Formula & Symmetry & Case & Theory & Remark & Result \\
\hline
β-Si3N4 & - & C–vacancy complex (C_N–V_N), charge state +2, on the N site with 3 Si neighbors at 1.73 Å and the N site with 3 Si neighbors at 1.73–1.74 Å & r2SCAN & such values missed their lab check; the frozen core may make Si's shifts 10 to 20% too large & initial-state chemical shift of the silicon 2p binding energy for one atom 1.5 Å from the centre of the defect, referenced to the perfect lattice 0.48 eV; initial-state chemical shift of the silicon 2p binding energy for one atom 2.6 Å from the centre of the defect, referenced to the perfect lattice 1.81 eV; Si 2p binding-energy shift from the defect-free crystal in the initial-state approximation (average of 2 atoms 2.7 Å from the defect center) 0.14 eV; initial-state chemical shift of the silicon 2p binding energy for one atom 3.7 Å from the centre of the defect, referenced to the perfect lattice 1.84 eV \\
elementary step HCOO* + * → CO2* + H* on Mo(111) & - & - & optB88-vdW//rev-vdW-DF2 & the same calculation in rev-vdW-DF2 missed its lab check; the path may rise further; only an estimate, as no saddle converged & activation barrier relative to the adsorbed reactant 0.43 eV \\
Si(100)-(2×1), with one Cl on each dimer atom & - & reaction Cl* + SiMe3(NMe2) → NMe2* + SiMe3Cl (SiMe3(NMe2) = (dimethylamino)trimethylsilane), 1.18 nm² cell, gas at 10 Pa & transition-state theory on r2SCAN+rVV10 & this method missed its lab check on sticking probabilities; a higher saddle may lie on the way & Arrhenius activation energy of the surface reaction starting from the adsorbed state at 250 °C 1.91 eV; lg(A/s⁻¹) for the forward reaction of the adsorbed reactant, T = 250 °C 8.8; lg(k/s⁻¹) for the reaction starting from the adsorbed state, 250 °C -9.6; lg(k_rev/s⁻¹), T = 250 °C -9.9; log10 of the reactive sticking probability at 250 °C -23.0 \\
amorphous indium zinc oxide with an atomic In:Zn ratio of 1:3 & - & O atom (bonded to 2 In and 2 Zn; 3.24 Å from the defect) at an O vacancy holding one H (charge +1; as H on metal; the missing O was bonded to 1 In and 3 Zn; nearest metals In at 1.9 Å, Zn at 2.0 Å, Zn at 2.0 Å, Zn at 2.3 Å and Zn at 3.4 Å) & r2SCAN & such values missed their lab check; a learned potential made the glass; includes a lasting rearrangement of the glass & ¹⁷O C_Q 2.94 MHz; asymmetry parameter η of the electric field gradient tensor 0.75 \\
RuAl & Pm-3m & shear plane (112), shear direction [11-1], remaining stresses zero & r2SCAN & run without spin, though a magnetic state lies lower at the highest stress & separation of the ruthenium–aluminum neighbours most extended by the load when sheared to 0% strain 2.582 Å; separation of the ruthenium–aluminum neighbours most extended by the load when sheared to 1.4% strain 2.591 Å; separation of the ruthenium–aluminum neighbours most extended by the load when sheared to 3.5% strain 2.606 Å; separation of the ruthenium–aluminum neighbours most extended by the load when sheared to 7% strain 2.638 Å; separation of the ruthenium–aluminum neighbours most extended by the load when sheared to 10.5% strain 2.679 Å; separation of the ruthenium–aluminum neighbours most extended by the load when sheared to 14% strain 2.728 Å \\
near-interfacial V_O defect with one S atom added, a-SiO2 on a-InGaZnO4, model #2 & - & 1.3 Å from interface 2 on the amorphous InGaZnO4 side & HSE06 & one site in one model; a lower structure may be missing; includes a wider rearrangement of the stack; an unsure charge correction; its depth differs with its charge; not checked against measurements & passivation reaction energy (negative if exothermic) exchanging atoms with orthorhombic S8 (Fermi level at mid-gap of amorphous InGaZnO4) -0.84 eV; passivation reaction energy ΔE (reactant H2S, product H2, negative if exothermic), E_F at amorphous InGaZnO4 midgap -0.41 eV \\
unpassivated a-Al2O3 slab without adsorbates & - & reaction MoOCl4 → MoOCl3* + Cl*, slab cell with a surface area of 1.11 nm² & optB88-vdW//r2SCAN+rVV10 & not checked against measurements; one patch of a glass that a learned potential made & reaction energy with the products still adsorbed and the surface annealed, referenced to the separated reactants -3.00 eV \\
fluorinated (-111) face of monoclinic-phase HfO2 carrying 18.3 fluorine atoms per square nanometer & - & surface F atom (bonded to 2 Hf, and to Hf of the adsorbate; 0.7 Å below the adsorbate-free surface's top heavy atom) beside intact adsorbed HfCl4, adsorption density 0.76 nm⁻² & r2SCAN on r2SCAN+rVV10 geometries & the surface is metastable, as it has a lower form; partly dissociated, with a bond stretched by over 18%; a bond of the surface opens & Q_Bader of F (ground state) -0.77 e; Bader charge of F with the core hole (hole charge included) -0.04 e \\